{"formula": "bare (111)-oriented aluminum surface", "case": "ordered monolayer of the phosphonic acid C7H9O3P (R-PO(OH)2 → RPO3H* + ½ H2, R = benzyl), 2-molecule cell, 4.15 molecules/nm²", "xc": "optB88-vdW on rev-vdW-DF2 geometries", "remark": "not checked against measurements; noisy by about 0.05 eV", "work function of the uncoated surface [eV]": 4.21}